crystal  case  functional  shortest bond from adsorbate O to surface Ir [Å]
O adatom on the Ir(111) surface with an initial O areal density of 5.8 nm⁻²  slab cell with a surface area of 1.03 nm²  rev-vdW-DF2  2.01